compound & space group & method & frequency of the strongest IR mode [1/cm] & IR intensity of the most intense mode [km/mol] & total IR intensity [km/mol] & frequency of the highest polar LO mode [1/cm] \\
\hline
Cs2V5O13 & I4mm & r2SCAN+U and HSE06 & 791 & 12649 & 18790 & 1067 \\